First-principles data

| Crystal | System | Functional | Remark | Rh 3d core-level binding energy shift relative to substitutional Rh on the Zr site in charge state -1 [eV] |
|---|---|---|---|---|
| baddeleyite (zirconium oxide) | Rh substituting for Zr, charge -3, atom: Rh with 4 O at 1.99 to 2.09 Å and 1 Zr at 2.72 Å, part of the defect | HSE06 ΔSCF on r2SCAN geometries | such values missed their lab check, which had only other elements | -3.58 |